Calculated properties

compound; case; theory; remark; VRH bulk modulus [GPa]; modulus of rigidity (Hill average) [GPa]
polar o-Hf₀.₅Zr₀.₅O₂ co-doped with cation-site Y (6.25%) and anion-site Cl (3.12%); no applied stress, one SQS realization with cell contents Hf₁₅Zr₁₅Y₂O₆₂Cl₂; GGA-PBEsol; not checked against measurements; 195; 100
polar orthorhombic (Pca21) HfO2 with Sc on 3.12% of the cation sites and P on 3.12% of the cation sites; stress-free, one quasi-random Hf30ScPO64 cell; GGA-PBEsol; not checked against measurements; 202; 101
polar orthorhombic (Pca21) Hf0.25Zr0.75O2 with Si on 6.25% of the cation sites; stress-free, one quasi-random Zr23Hf7Si2O64 cell; HSE; "not checked against measurements; the polar phase is strongly distorted; a more distorted form of the stress-free polar phase is lower; uncertain, as one strain is very soft"; 166; 73
tetragonal P42/nmc Hf₀.₇₅Zr₀.₂₅O₂ with Gd substituting 6.25% of the cation sites and charge-compensating vacancies on 1.56% of the O sites; no applied stress, one SQS realization with cell contents Hf₂₃Zr₇Gd₂O₆₃; r²SCAN+rVV10; not checked against measurements; 194; 62
polar Pca2₁ HfO₂ containing Ho on 6.25% of cation sites together with compensating O-site vacancies on 1.56% of O sites; no applied stress, one SQS realization with cell contents Hf₃₀Ho₂O₆₃; DFT-LDA; not checked against measurements; 230; 110
ZrO₂:N,H in the polar Pca21 orthorhombic phase, 1.56% N and 1.56% H anion-site substitution; σ = 0, Zr₃₂O₆₂NH supercell; r²SCAN+rVV10; not checked against measurements; 213; 108
tetragonal P42/nmc HfO₂ with Tb substituting 18.8% of the cation sites and charge-compensating vacancies on 4.69% of the O sites; no applied stress, one SQS realization with cell contents Hf₂₆Tb₆O₆₁; r²SCAN+rVV10; "not checked against measurements; the tetragonal cell is distorted, and is tetragonal only on average; nearer to cubic than to tetragonal"; 217; 75
Sc/V co-substituted Pca2₁ HfO₂ (Sc on 6.25% of cation sites, V on 6.25% of cation sites); no applied stress, one SQS realization with cell contents Hf₂₈Sc₂V₂O₆₄; DFT-LDA; "not checked against measurements; uncertain, as one strain is very soft"; 210; 111